DFT results

Q: What does r2SCAN+rVV10 give for carbonyl sulfide (R3m) (+2% biaxial strain in the (10-10) plane) (remark: doubtful)?
A: The orientationally averaged effective hole mass (harmonic average) is 3.421 mₑ.